Computed values

compound  symmetry  system  functional  remark  result
amorphous SiO2 with 4.1 OH per 100 Å² of surface  -  bis(acetylacetonato)dicarbonylruthenium adsorbed on a full inhibitor layer of bis(dimethylamino)dimethylsilane (bound by SiMe2(NMe2)2 + H* → SiC4H12N* + C2H7N; 2.1 per nm²), surface cell area 1.45 nm²  transition-state theory on HSE06-D3(BJ)//r2SCAN+rVV10  not checked against measurements; one patch of a glass that a learned potential made; the slab has a lower form; with estimated vibrations  activation energy for molecular desorption from the Arrhenius equation at 250 °C 0.73 eV; common logarithm of k_des in s⁻¹ for the molecularly adsorbed species leaving intact at 150 °C 10.0; common logarithm of k_des in s⁻¹ for the molecularly adsorbed species leaving intact at 250 °C 11.7; common logarithm of k_des in s⁻¹ for the molecularly adsorbed species leaving intact at 350 °C 12.8
B4 ZnO  -  silver dopant on a zinc site (Ag_Zn), total spin moment of 1 μB in the 0 charge state and 0 μB in the -1 charge state  DD-r2SCAN + one-dimensional multiphonon theory with HSE06 coupling  depends on where the coupling is taken; such values missed their lab check badly, and real capture can be far faster  direct multiphonon-emission cross section for conduction-band electron capture at room temperature, q = 0 6.6e-19 cm²
bare Pnma-NiSi(010) (shortest cell edge along b)  -  O atom (in C2F3O; bonded to C, and to Si of the surface) of reacted CF3COOH (split into OH (on Si) and C2F3O (on Ni and Si)), adsorption density 0.89 nm⁻²  r2SCAN on r2SCAN+rVV10 geometries  the thin slab distorts; the surface is metastable, as it has a lower form; other products may be lower  ground-state Bader charge of O -1.37 e; q_Bader(O) with the core hole (hole charge included) -0.84 e; number of electrons gained by the adsorbate on core-hole formation from Bader analysis, which overestimates the charge transfer 0.64
H:Si(001)-2×1 with one As atom paired with the first atom in its dimer  -  reaction H* + H* → H2(g) (recombinative desorption) at neighbouring atoms of two dimers in one row (Si-H and Si-H), no hydrogen adsorbed on arsenic, 2.36 nm^2 supercell  r2SCAN+rVV10  -  change in activation barrier due to zero-point energy -0.10 eV; zero-point vibrational energy (ZPVE) correction to the reaction energy for forming the separated products -0.16 eV
wurtzite GaN  -  indium–vacancy complex (In_Ga–v_N), total spin moment of 0 μB in the +3 charge state and 1 μB in the +2 charge state  HISS + one-dimensional multiphonon theory with HSE06 coupling  the repulsion is overstated; depends on where the coupling is taken; such values missed their lab check badly, and real capture can be far faster  direct multiphonon hole capture cross-section at room temperature, charge state +2 5.2e-21 cm²
Al(CH3CH(CH2)CH3)3Cl on Al/Rh-terminated RhAl(110)  -  -  rev-vdW-DF2  -  shortest H-Rh distance (adsorbate H, surface Rh) 1.90 Å; shortest Cl-Al distance (adsorbate Cl, surface Al) 2.45 Å; maximum Al–C bond distance in the adsorbate 2.02 Å; maximum C–H bond distance in the adsorbate 1.16 Å; maximum C-C bond length within the adsorbate 1.54 Å; internal Al-Cl bond length of the adsorbate 2.38 Å
Hf0.5Zr0.5O2 (polar orthorhombic Pca2₁) doped with Ho on 6.25% of the cation sublattice and charge-balanced by vacancies on 1.56% of O sites  -  zero stress, single Hf15Zr15Ho2O63 SQS, single domain, axis 1 ∥ long axis, axis 3 ∥ P (fluorite reference)  r2SCAN+rVV10  not checked against measurements  elastic tensor component C44 87 GPa; elastic tensor component C55 83 GPa; elastic tensor component C66 119 GPa
rock-salt MgO  -  carbon dopant on an oxygen site (C_O), charge +2, spin 1, about C2v symmetry, nucleus: O with 6 Mg at 2.09 to 2.16 Å, 2.78 Å from the atom with the most spin, mean of 4 alike  HSE  this charge is never the stable one; the sign means little, as η is near 1  ¹⁷O quadrupolar coupling constant CQ 0.96 MHz; electric field gradient asymmetry parameter 0.92
hydrolysis of the Si–Cl bond in Si(SiH3)3–Cl (a cluster model of halogen-etched silicon) in aqueous solution  -  in neat water with 3 additional explicit waters, associative route  r2SCAN-D4/SMD//B3LYP-D4  this method missed its lab check; the change with temperature is unreliable  log10 of the pseudo-first-order Eyring rate constant per bond in s⁻¹ at 80 °C in pure water 7.7; log10 of the pseudo-first-order Eyring rate constant per bond in s⁻¹ at 160 °C in pure water 7.2
the gas-phase reaction IrCl(PF3)2 → Ir(PF3)2 + Cl  -  -  PBE0-D3(BJ)  not checked against measurements  bond dissociation enthalpy (BDE) at 298 K 430.3 kJ/mol; entropy change of the reaction at 298 K and 1 bar 153 J/(mol K)
gas-phase dissociative electron attachment e⁻ + BiMe2 → BiMe⁻ + CH3  -  -  r2SCAN-D4//ωB97X-D3(BJ)  not checked against measurements  thermochemical reaction threshold ΔE(0 K) 0.62 eV
near-interface V_O for SiO2 on the polar c-plane faces of 4H-SiC  -  3.4 Å inside the amorphous SiO2 layer from interface 1, which it forms with the Si face ((0001)) of 4H-SiC, at a site with 2 bonds to Si  HSE  one site in one model; this method missed its lab check  E(+2/0) − EV in terms of the 4H-SiC valence band edge 0.90 eV; +2/0 transition level below the CBM of 4H-SiC 2.23 eV; thermodynamic charge-state transition energy (+2/0) measured from the valence band top of amorphous SiO2 3.21 eV; thermodynamic transition level (+2/0), energy below the conduction band minimum of amorphous SiO2 4.26 eV
InGaZnO4  P2/m, #10  aluminum–vacancy complex (Al_Ga–v_Zn), Ga and Zn ordered in rows, charge -1, spin 1/2, about C1 symmetry, nucleus: O with 1 Ga at 1.90 Å and 1 Zn at 1.99 Å, with the most spin  r2SCAN on HSE06 geometries  this charge is never the stable one; in a test radical the isotropic part was over 25% off the all-electron value  isotropic part of the ¹⁷O hyperfine tensor -90.5 MHz; b(¹⁷O) in A∥ = a + 2b -112 MHz
O vacancy plus added NH near the interface between amorphous Al2O3 and the amorphous InGaZn4O7 beneath it  -  0.2 Å from interface 1 on the amorphous Al2O3 side  HSE  one site in one model; the passivant doesn't stay bonded at the defect  net spin magnetic moment in charge state -1 1 Bohr magnetons; max. Hirshfeld spin per atom (N, q = -1) 0.57 Bohr magnetons
bare Mo(110) substrate  -  ordered monolayer of the phosphonic acid C4H11O3P (R-PO(OH)2 → RPO3H* + ½ H2, R = butyl), molecules packed at 3.58 per nm², 1 to a cell  optB88-vdW on rev-vdW-DF2 geometries  this kind of calculation missed its lab check; such changes were mostly too negative; noisy by about 0.05 eV  WF shift vs. uncoated substrate -1.80 eV
gas-phase reaction AlH2Br → AlH + HBr  -  -  CCSD(T)//PBE0-D3(BJ)  not checked against measurements  reaction enthalpy ΔHr at T = 298 K 270.7 kJ/mol
fluorine–neon neutral-atom pair in isolation  -  spin treatment: unrestricted, state: lowest found  scalar-relativistic ωB97M-V  unlike r2SCAN's  net number of unpaired electrons at 0.3 Å 3; net number of unpaired electrons at 0.4 Å 1
amorphous Al2O3 with 7.2 OH per 100 Å² of surface  -  reaction C6H13S* + H* → HexSH at a full inhibitor layer of hexanethiol (bound by HexSH + OH* → C6H13S* + H2O; 4.5 per nm²), surface cell area 1.11 nm²  transition-state theory on HSE06-D3(BJ)//r2SCAN+rVV10  r2SCAN+rVV10 missed its lab check on layers' densities and losses; one patch of a glass that a learned potential made; the slab has a lower form  log10 of the net rate per site in s⁻¹ at 150 °C, for this reaction in the absence of competing ones 1.1; log10 of the net rate per site in s⁻¹ at 250 °C, for this reaction in the absence of competing ones 4.0; log10 of the net rate per site in s⁻¹ at 350 °C, for this reaction in the absence of competing ones 5.6; log10 of the net rate per site in s⁻¹ at 450 °C, for this reaction in the absence of competing ones 6.7
Ba2HfO4 in the Ruddlesden-Popper structure  -  0% biaxially strained (001) film, I4/mmm structure, axes as in the high-symmetry RP parent cell, a ≤ b  GGA-PBEsol  not checked against measurements  a-axis lattice constant 4.149 Å; length of lattice vector b 4.149 Å; c-axis length 13.337 Å; unit-cell volume per formula unit (V/Z) 114.79 Å3; ⟨B–X–B⟩ angle (B = octahedral cation, X = bridging anion) 180.0 deg
amorphous In-Ga oxide (In:Ga = 3:1)  -  H atom (of a hydroxyl; nearest O at 0.992 and 1.70 Å; its O has Ga at 1.86 Å (which has 4 O), In at 2.19 Å (6 O)) at an O vacancy holding two H (charge +2; as one H on metal and a hydroxyl; the missing O was bonded to 1 In and 2 Ga; nearest metals Ga at 1.7 Å, Ga at 2.2 Å, In at 2.4 Å, In at 3.2 Å and Ga at 3.4 Å)  LAK on r2SCAN geometries  such values missed their lab check, which had only other elements; a learned potential made the glass; includes a lasting rearrangement of the glass  nuclear quadrupole coupling constant C_Q of ²H 0.214 MHz; quadrupolar asymmetry parameter ηQ 0.06
m-HfO2(001) on a-SiO2  -  Si atom (bonded to 1 H at 1.45 Å and 3 O at 1.62 to 1.66 Å; bonded to the added H; 1.5 Å into the amorphous SiO2 from the interface) at an O vacancy with added 2 H (charge 0; 0.3 Å into the amorphous SiO2 from the interface) in a stack  HSE06 ΔSCF  atoms' shifts narrowly missed their lab check; one small model of the interface; atoms move off their sites; the frozen core made Si's shifts 12% too large in test molecules  Si 2p core-level shift relative to the same atom in the defect-free structure -0.49 eV
NH2/NH-terminated a-Si3N4 (4.3 NH2 nm⁻², 4.3 NH nm⁻²)  -  N atom (bonded to 2 C and Zr; one of 2 alike) of intact adsorbed ZrCp(NMe2)3, adsorption density 0.86 nm⁻²  HSE06 ΔSCF on r2SCAN+rVV10 geometries  not checked against measurements; one small patch, and a learned potential made the glass; the surface is metastable, as it has a lower form; partly dissociated, with a bond stretched by over 18%; a bond of the surface opens  N 1s BE shift vs. N bonded to 2 C and Zr in ZrCp(NMe2)3(g) -0.53 eV
gas-phase reaction Al(CH3)Br2 → Al(CH3)Br + Br  -  -  a collision-limit estimate on r2SCAN-D4//PBE0-D3(BJ) with Lindemann falloff  not checked against measurements  log10 of the upper limit to the rate constant in s⁻¹ at 300 °C in 100 Pa of N2 -20.9
gas-phase protolysis MoO2Cl2 + HN(CH3)2 → MoO2(N(CH3)2)Cl + HCl  -  -  transition-state theory with Eckart tunneling on PBE0-D3(BJ)//ωB97X-D3(BJ)  the same calculation in ωB97M-V missed its lab check on rates  log₁₀ of the rate coefficient in cm³ molecule⁻¹ s⁻¹ at 100 °C in the high-pressure limit -18.8; log₁₀ of the rate coefficient in cm³ molecule⁻¹ s⁻¹ at 200 °C in the high-pressure limit -17.9; log₁₀ of the rate coefficient in cm³ molecule⁻¹ s⁻¹ at 300 °C in the high-pressure limit -17.3; log₁₀ of the rate coefficient in cm³ molecule⁻¹ s⁻¹ at 400 °C in the high-pressure limit -16.8